First-principles data

Crystal  Functional  Bulk modulus B [GPa]
cubic perovskite SrWO3  PET-OMAD-S (machine-learned potential)  206